{"compound": "SiC (silicon carbide)", "space_group": "F-43m, cubic", "system": "gallium on the silicon sublattice at the Si-core 30° Shockley partial dislocation, Burgers vector 1/6⟨112⟩, line along ⟨110⟩, glide plane (111), core structure: glide set, with its core atoms paired along the line, one defect per 12.3 Å of line", "method": "r²SCAN", "distance between Ga and its closest neighboring atom at the core, charge +1 [Å]": 1.90, "Löwdin charge on Ga at the dislocation core in charge state +1 [e]": 0.62, "lowest-energy site to core center distance (q = +1) [Å]": 0.6, "excess Voronoi cell volume in the defect-free core at its preferred segregation site (charge state +1) [%]": 11.9}
{"compound": "an extra Ga atom in amorphous Y2O3", "system": "charge +3, mean over cells' lowest sites", "method": "r²SCAN", "remark": "this method missed its lab check; a learned potential made the glass", "distance from Ga to its nearest neighbor [Å]": 1.90}
{"compound": "InP", "space_group": "F-43m", "system": "Ga on In's site at the In core of the 90° Shockley partial, Burgers vector 1/6⟨112⟩, line along ⟨110⟩, glide plane (111), core structure: glide set, with the double-period reconstruction, one defect per 16.7 Å of line", "method": "r²SCAN", "nearest-neighbour distance of Ga in the bulk, charge state 0 [Å]": 2.40, "Löwdin partial charge of Ga in the bulk for the 0 charge state [e]": 0.15, "relaxation volume in the bulk, charge state 0 [Å3]": -12.1}